Simulation summary

crystal, space group, system, theory, remark, result
MoCl5 on the hydroxylated (001) facet of monoclinic-phase HfO2 bearing 7.6 bridging OH nm⁻², -, "coverage 0.95 per nm², intact", RPBE-D3//r2SCAN+rVV10, "not checked against measurements; at best metastable, as a reacted form is lower in r2SCAN+rVV10", E_ad (negative values indicate attraction to the surface) -1.48 eV
amorphous GeSe, -, "reaction Ge-Ge + H2 → Ge-H + H-Ge of one molecule with one Ge-Ge bond, at one 2.52 Å bond picked as typical, with the attacked Ge bonded to 4 Ge, and the leaving Ge to 2 Se and 2 Ge at angles of 85°, 114° and 120° to the bond", transition-state theory on r2SCAN+rVV10, not checked against measurements; a learned potential made the glass; other bonds change too; the highest of 3 saddles; no tunnelling or back reaction, "log10 of the pre-exponential factor in s⁻¹ at 25 °C, including the zero-point contribution 12.7; log10(k/s⁻¹) at 400 °C, with the molecule already next to the bond 3.3; lg r at 400 °C (reaction frequency r per bond in s⁻¹, gas uptake equilibrated at 1 bar) -3.7; log10 of the pre-exponential factor in s⁻¹ at 400 °C, including the zero-point contribution 12.3; log10(k/s⁻¹) at 900 °C, with the molecule already next to the bond 7.0; lg r at 900 °C (reaction frequency r per bond in s⁻¹, gas uptake equilibrated at 1 bar) 0.9"
"Se-substituted cubic BN (F-43m) ([Se] = 2.7×10²¹ cm⁻³, 3.12% of N sites)", -, "periodic array of neutral dopants, at the undoped r2SCAN lattice, no spin-orbit coupling", r2SCAN meta-GGA, the same calculation in HSE06 missed its lab check, calculated Δ(E_C − E_V) on doping for the host-like band edges -0.377 eV
"initially bare TiN(100), with N replaced by 3 Cl at 2.8 per nm²", -, "recoil ejection of Ti from the surface, kick along the outward normal to the Ti atom, which has 1 Ti-N and 4 Ti-Cl bonds to the surface and lies 0.48 Å below the highest atom, 0.71 nm² cell at 0 K", r2SCAN molecular dynamics, "not checked against measurements; the free atom's calculated spin isn't the real one's; from the kinematics of one elastic head-on hit from behind, so not a sputtering threshold", minimum He ion energy needed to transfer the threshold recoil energy 33.4 eV; minimum Ne ion energy needed to transfer the threshold recoil energy 11.4 eV; minimum Ar ion energy needed to transfer the threshold recoil energy 9.60 eV; minimum Kr ion energy needed to transfer the threshold recoil energy 10.3 eV; minimum Xe ion energy needed to transfer the threshold recoil energy 12.2 eV; lowest primary electron energy able to impart the threshold recoil 177 keV
"elementary step SiCl4* → SiCl3* + Cl* on the Si-precovered (7.6 per nm²) Si-terminated IrSi(011) surface, axes b < a < c", -, 1.57 nm² cell, harmonic transition-state theory on RPBE//rev-vdW-DF2, "the saddle is mainly another motion than the bond's breaking; may be too fast, as any rise to the separated fragments isn't counted; the reactant is unbound in this method, so this means little", log10 of the forward rate constant in s⁻¹ at 200 °C 4.6; log10 of the forward rate constant in s⁻¹ at 300 °C 5.9; log10 of the forward rate constant in s⁻¹ at 400 °C 6.8
initially unpassivated rhodium (111) surface with nitrogen adsorbed to an areal density of 4.0 atoms/nm², -, 0.75 nm² cell, rev-vdW-DF2//r2SCAN+rVV10, its electronic state is in doubt; r2SCAN+rVV10 missed its lab check on level shifts; r2SCAN+rVV10's magnetism here may be an artefact, surface work function 5.78 eV; work function change relative to the unmodified surface 0.34 eV
Mg-doped rock-salt SrO (1 Mg replacing Sr in 16 formula units), -, "stress-free, space group R3m, pseudocubic axes a ≤ b ≤ c, single domain at 0 K and fixed strain", r2SCAN+rVV10 with PBEsol's Born charges and ε∞, not checked against measurements, dielectric constant along c between fields of ±1 MV/cm 16.4; P(1 MV/cm) − P(0) along c in the stiffer sense 1.34 μC/cm2; electrostatic energy density stored under a c-axis field of 1 MV/cm in the stiffer sense 0.67 J/cm³; polarization change ΔP from 0 to 1 MV/cm along the softer of the ±c directions 1.39 μC/cm2; volumetric energy density stored on charging to 1 MV/cm along c with the softer bias polarity 0.70 J/cm³
product complex for the gas-phase silylation reaction MoCl4 + Si2Cl6 → Mo(SiCl3)Cl3 + SiCl4, -, triplet, PW6B95-D3(BJ)//ωB97X-D3(BJ), not checked against measurements, ΔH(298 K) relative to separated reactants -30.8 kJ mol⁻¹
WO2Cl2 + GeH4 → WH(O)2Cl + GeH3Cl (gas-phase ligand exchange), -, -, transition-state theory with Eckart tunneling on r2SCAN-D4//ωB97X-D3(BJ), not checked against measurements, log10 k_HPL at 100 °C (k in cm³/molecule/s) -30.3; log10 k_HPL at 200 °C (k in cm³/molecule/s) -26.7; log10 k_HPL at 300 °C (k in cm³/molecule/s) -24.3; log10 k_HPL at 400 °C (k in cm³/molecule/s) -22.7
single Sb atom adsorbed on the pristine β-Si3N4(0001) surface, -, -, transition-state theory on rev-vdW-DF2 with r2SCAN+rVV10's prefactor, "the same calculation in r2SCAN+rVV10 missed its lab check on barriers; the surface is metastable, as it has a lower form", per-path rate constant for hopping in the lowest-barrier direction at 25 °C 1.4e-11 s⁻¹; per-path rate constant for hopping in the lowest-barrier direction at 100 °C 7.9e-07 s⁻¹; per-path rate constant for hopping in the lowest-barrier direction at 250 °C 0.21 s⁻¹; per-path rate constant for hopping in the lowest-barrier direction at 400 °C 210 s⁻¹
reaction Al(CH3)* → Al* + CH3* on Al/Ni-terminated NiAl(110) precovered with 5.3 Al(CH3) per nm², -, 0.94 nm² cell, RPBE//rev-vdW-DF2, -, "reaction barrier measured from the adsorbed reactant 2.11 eV; E_a,rev (from separately adsorbed products) 0.58 eV; change in apparent activation energy relative to the clean surface, both measured from the gas phase 0.53 eV"
rhombohedral dibismuth tritelluride, -, "Te-site Si, on the 6c site with 3 Bi + 2 Te neighbours at a mean 3.36 Å", r2SCAN+rVV10 with HSE06 band edges, this method missed its lab check on levels, 0–0 transition energy for electron capture starting from charge state +4 0.42 eV
"SiBCN glass (H atomic fraction 8%, model stoichiometry Si28B24N54C8H10)", -, "reaction B-N + CH3OH → B-OCH3 + H-N of one molecule with one B-N bond, at one 1.46 Å bond picked for a low transition state, with the attacked B bonded to 2 N and 1 C, and the leaving N to 1 B and 2 Si at angles of 109° and 114° to the bond", r2SCAN+rVV10, this method missed its lab check on reaction energies; the glass is a bond-switching model; this glass's gap and easiest reactions may be those of defects; the attacked bond doesn't fully break, "reaction free energy ΔG (T = 25 °C, p = 1 bar for each gas) -0.29 eV; reaction free energy ΔG (T = 400 °C, p = 1 bar for each gas) 0.39 eV; reaction free energy ΔG (T = 900 °C, p = 1 bar for each gas) 1.23 eV"
amorphous In-Ga-Zn oxide (In:Ga:Zn = 2:3:1), -, "O atom (bonded to 2 Ga and 1 Zn at 1.84 to 2.07 Å), defect-free, quenched sample 7", LAK on r2SCAN geometries, such values missed their lab check; a learned potential made the glass, ¹⁷O quadrupolar coupling constant C_Q 5.60 MHz
platinum (Pt), #225, "unsupported 0.68-nm-thick nanosheet with (111) faces, made, 3 atomic layers, with 7.5 Cl atoms/nm² adsorbed in an ordered layer on the top face", GGA-PBEsol, -, N(E_F) per atom of the conductor 1.62 states/(eV atom)
aluminium nitride (AlN), -, "defect pair of N-site O and a H interstitial, net spin 1 μB at charge +1 and 0 μB at charge 0", HSE06 hybrid DFT, "one charge is never the lowest (negative U); such barriers missed their lab check, and real ones can be far lower", "classical electron-capture energy barrier from the crossing of the configuration-coordinate curves, initial charge +1 1.00 eV; Marcus electron-capture barrier, q = +1 1.32 eV; classical barrier for hole capture at charge state 0 (configuration-coordinate diagram) 0.02 eV; Marcus barrier for valence-band hole capture by the 0 charge state 0.00 eV"
a 2-atom Pd cluster on bare InP(110), -, "lowest form found, including any reaction with the surface", HSE06+D3(BJ)//r2SCAN+rVV10, "the same calculation in r2SCAN+rVV10 missed its lab check; an atom lies within the surface; includes the cost of raising sunken adatoms to the surface; it reacts with the surface, and a lower structure may well be missing", energy per atom to break the cluster up completely into isolated adatoms on the surface 0.08 eV
bare Cu2O(111), -, "C atom (in CH3; bonded to 3 H, and to O of the surface) of reacted AlMe2Cl (split into CH3AlCl (on Cu and O) and CH3O (with O from the slab, with no bond to the surface)), coverage 0.81 per nm²", HSE06 ΔSCF on r2SCAN+rVV10 geometries, "not checked against measurements; another termination may be more stable; the surface is metastable, as it has a lower form; other products may be lower; less sure, as electrons probably drifted into a level that the hole pulls down", C 1s CLS (reference: C bonded to 3 H and Al in AlMe2Cl gas) 1.84 eV
germanium (Ge), -, "Fe at a substitutional site, at the measured lattice, charge -2, spin 2, about D2d symmetry, nucleus: Fe with 4 Ge at 2.40 Å, part of the defect and with the most spin", HSE06 hybrid DFT, -, local spin population from Voronoi analysis 3.565 electrons; s contribution to the site's PAW-sphere spin magnetisation 0.030 electrons; site-projected net spin of p character (PAW sphere) 0.078 electrons; N_d↑ − N_d↓ in the atom's PAW sphere 3.218 electrons
surface reaction (CH3)2NNH2_ads → CH3N(CH2)NH2_ads + H_ads on Ir(111) with 7.8 × 10¹⁴ cm⁻² of preadsorbed CO, -, 1.03 nm² cell, harmonic transition-state theory on RPBE//rev-vdW-DF2, "the layer rearranges into a higher form than its reference, and a lower one may exist; may be too fast, as any rise to the separated fragments isn't counted; the reactant is unbound in this method, so this means little", log10 of the forward rate constant in s⁻¹ at 200 °C 0.2; log10 of the forward rate constant in s⁻¹ at 300 °C 2.5; log10 of the forward rate constant in s⁻¹ at 400 °C 4.0
Ga2O3 in the amorphous phase, -, "Ga atom (bonded to 4 O; 3.11 Å from the defect) at an O vacancy holding one H (charge -1; as H on metal; the missing O was bonded to 3 Ga; nearest metals Ga at 1.4 Å, Ga at 1.7 Å, Ga at 2.1 Å, Ga at 3.1 Å and Ga at 3.5 Å)", HSE06 on r2SCAN geometries, such values missed their lab check; a learned potential made the glass; metals trap two of the electrons, C_Q(⁷¹Ga) -10.9 MHz
zinc-blende Si0.5Ge0.5, -, "defect pair of Ge-site B and a Ge vacancy defect, an ordered alloy, net spin 1 μB at charge 0 and 0 μB at charge -1", DD-r2SCAN, the same atoms are lower as another defect; the spin is unsure; a lower electronic state was found; such values missed their lab check, "vertical luminescence energy for conduction-band electron capture, initial defect charge 0 0.41 eV; Franck-Condon photoionization energy for hole release from charge 0 0.69 eV"
"hydroxylated α-cristobalite SiO2(101) (single silanols, 4.9 OH/nm²)", -, "band of the symmetric C-H stretch of CH3 bonded to Si (2 modes per cell) at the reacting site after the step O-H* + SiMe3(OEt) → O-SiMe2(OEt)* + CH4, 1.6 nm² cell", r2SCAN+rVV10, not checked against measurements; the product may have lower forms, IR intensity per cell with the field normal to the surface 3.9 km/mol
a-In-Ga-O (cation ratio In:Ga = 2:1), -, "Ga atom (with a share of the trapped electrons; neighbours O at 1.91, 2.01, 2.09 and 2.29 Å; nearest metal Ga at 2.92 Å; 1.55 Å from the defect) at an O vacancy (charge 0; the missing O was bonded to 2 In and 2 Ga; nearest metals Ga at 1.6 Å, In at 2.1 Å, Ga at 2.2 Å, In at 2.4 Å and Ga at 3.4 Å)", LAK ΔSCF on r2SCAN geometries, not checked against measurements; a learned potential made the glass; the structure isn't a minimum in HSE06, core-electron binding energy shift ΔCEBE of Ga 2p from the Ga mean in the defect-free film -0.54 eV